First-principles data

Calculations on intact adsorbed HNMe2 on bare TiSi2 (001) substrate (C54 phase) (θ = 0.64 nm⁻²) with r2SCAN on r2SCAN+rVV10 geometries (remark: the thin slab distorts; the surface is metastable, as it has a lower form) yield a work function of the adsorbate-covered surface of 3.24 eV.

With transition-state theory on rev-vdW-DF2//r2SCAN+rVV10, we obtain for the reaction Si-H* + Si2Cl6 → Si-Si(SiCl3)Cl2* + HCl on H-passivated Si(100)-2×1 with each dimer atom bonded to one H (10 Pa gas pressure, 1.18 nm² cell) (remark: this method missed its lab check on sticking probabilities; with estimated vibrations) a log10 of the net turnover frequency in s⁻¹ at 150 °C, neglecting competing reactions of -16.1, a log10 of the net turnover frequency in s⁻¹ at 250 °C, neglecting competing reactions of -13.1, a log10 of the net turnover frequency in s⁻¹ at 350 °C, neglecting competing reactions of -11.1 and a log10 of the net turnover frequency in s⁻¹ at 450 °C, neglecting competing reactions of -9.6.

With r2SCAN+rVV10, we obtain for wurtzite GaN co-doped with Mg (4.17% of cation sites) and Si (4.17% of cation sites) (zero external stress, single Ga44Mg2Si2N48 SQS cell, lowest-lying free (unconstrained) switching path found, 48-f.u. cell) (remark: not checked against measurements) a polarization switching barrier of 119.2 meV per formula unit.

Calculations on the reaction [C2F3O2]* + Hf(NMe2)4 → NMe2* + [C2F3O2]Hf(NMe2)3 (Hf(NMe2)4 = tetrakis(dimethylamido)hafnium) at a full inhibitor layer of CF3COOH (bound by CF3COOH + NH2* → C2O2F3* + NH3; 3.4 per nm²), less one molecule per cell, on a-Si3N4 with an areal density of 4.3 per nm² for NH2 and 4.3 per nm² for NH (1.16 nm² surface unit cell) with HSE06-D3(BJ)//r2SCAN+rVV10 (remark: not checked against measurements; its edge-sharing tetrahedra may be unusually reactive; one patch of a glass that a learned potential made; the slab has a lower form) yield a final-state energy with products adsorbed, relative to reactants at infinite separation of -1.33 eV and an overall energy change of reaction from isolated reactants to isolated products of -0.82 eV.

With hybrid DFT (HSE06), we obtain for amorphous gallium zinc oxide (2:1 Ga:Zn) with one O replaced by F (at an O site originally bonded to Zn at 1.93 Å, Ga at 1.93 Å, Ga at 1.95 Å, Zn at 2.08 Å, Fermi level at the conduction band minimum, against ½F2 and ½O2) (remark: a learned potential made the glass; not checked against measurements; one site in one model; may include the glass's own relaxation) a defect formation energy, q = +1 of -0.09 eV and a defect formation energy, q = -1 of 0.22 eV.

Calculations on a surface In atom (bonded to 5 O, and to S of the adsorbate; 1.4 Å below the adsorbate-free surface's top heavy atom; one of 2 alike) beside the adsorbed product of the step OH* + EtSH → SEt* + H2O on hydroxylated bixbyite In2O3(111), with 3.4 bridging OH per nm² (coverage 0.56 per nm²) with r2SCAN ΔSCF on r2SCAN+rVV10 geometries (remark: its lab check passed, but had no case like this; the product may have lower forms) yield an In 3d5/2 chemical shift referenced to the substrate's own In 3d5/2 line of 0.14 eV, an In 3d5/2 XPS shift due to initial-state effects, measured from the substrate's own peak of 0.19 eV and a final-state term of ΔEB(In 3d5/2) relative to the substrate peak of -0.05 eV.

Calculations on the etch step *Al + *OH + HF(g) + NH3(g) → *Al-F + H2O(g) + NH3(g) (HF turning OH into H2O, with NH3 as the proton's relay) on OH/H2O-terminated AlN(0001) (3:1 ratio, all topmost Al sites occupied) (1.00 nm² supercell) with HSE06-D3(BJ)//r2SCAN+rVV10 (remark: not checked against measurements; a barrierless path may exist; a better way to the gas may need less; a higher saddle may lie on the way; other bonds change too; the polar slab has an unscreened field; the saddle covers only a later part of the step; the surface is metastable, as it has a lower form) yield a largest forward energy span between any two states of the reaction profile, including desorption of 1.40 eV.

Calculations on GaInO4Zn in R3m (isotropic average, assuming an ordered atomic arrangement) with HSE06 (partly with r2SCAN force constants) + Boltzmann transport (3- and 4-phonon and isotope scattering) (remark: not checked against measurements; the real, disordered material conducts heat much less well) yield a lattice thermal conductivity at room temperature with a boundary scattering length of 20 nm of 5.90 W m-1 K-1, a lattice thermal conductivity at room temperature with a boundary scattering length of 100 nm of 10.8 W m-1 K-1 and a lattice thermal conductivity at room temperature with a boundary scattering length of 1000 nm of 18.3 W m-1 K-1.

Calculations on a surface Si atom (bonded to 3 O and C; 1.7 Å below the surface's top heavy atom; one of 4 alike) of α-cristobalite SiO2(101) surface with 4.9 Si-CH3 groups per nm² with r2SCAN on r2SCAN+rVV10 geometries yield a ground-state q_Bader(Si) of 3.13 e and a final-state partial charge on Si from Bader analysis, including the charge of the core hole of 3.03 e.

With HSE06 (partly with r2SCAN force constants) + T-matrix and Boltzmann transport, we obtain for interstitial Si in zinc-blende BP in F-43m (charge +2, no free-carrier scattering, 1e20 defects/cm³) (remark: the same calculation in r2SCAN missed its lab check on dopants that give free carriers; from a small supercell, whose images affect the defect strongly; the force constants are rough) a phonon heat conductivity at a temperature of 200 K of 349 W m-1 K-1, a phonon heat conductivity at a temperature of 400 K of 156 W m-1 K-1 and a phonon heat conductivity at a temperature of 600 K of 110 W m-1 K-1.

Calculations on Cl⁺ fragment ion production via e⁻ + CrOCl → CrO + Cl⁺ + 2e⁻ in the gas phase with CCSD(T)//ωB97X-D3(BJ) (remark: not checked against measurements; some of this molecule's thresholds have a large triples correction) yield a thermodynamic threshold energy at 0 K of 17.40 eV.

With RPA+rSE@PBEsol//r2SCAN+rVV10, we obtain for HNMe2 adsorbed on bare anatase TiO2(101) (molecular adsorption, coverage 0.86 nm⁻²) (remark: this method missed its lab check) an adsorbate binding energy Eb (more negative = stronger binding) of -1.68 eV.